formula & space group & case & functional & result \\
\hline
hexagonal Ta2MoCrN4(11-20) slab & #187 & 5.7 Å thick film & HSE12s & theoretical band gap 0.00 eV \\
orthorhombic La2Pt4Ga3Si & #21 & germanium dopant on a gallium site (Ge_Ga) (5-fold site), 1 in every 9 substituted & r²SCAN & substitution energy 0.05 eV \\
cubic MgScNi4 & #216 & cobalt dopant on a nickel site (Co_Ni), 1 in every 16 substituted & r²SCAN & density of states within about 0.4 eV of the Fermi level 0.746 states/eV per atom; spin polarisation near the Fermi level -21.45 %; net spin moment of the cell 3.54 μB; largest spin moment on one atom 1.718 μB \\
PbTiO3 & P21/m & - & HSE & theoretical widest gap near the Fermi level 4.192 eV; theoretical gap between filled and empty levels 4.192 eV \\
monoclinic PbCO2Cl(110) slab & #12 & 16.6 Å thick film & HSE & electron affinity 2.92 eV \\
triclinic ZrS2Br2 & #2 & sheet, 2L & HSE06+D3(BJ) & ionization potential 6.73 eV \\
gallium antimonide (GaSb) & - & manganese dopant on a gallium site (Mn_Ga), 1 in every 16 substituted & GGA-PBEsol & largest spin moment on one atom 3.775 μB \\
rhombohedral Y3ScO & #166 & carbon dopant on an oxygen site (C_O), 1 in every 7 substituted & HSE & density of states within about 0.4 eV of the Fermi level 1.011 states/eV per atom \\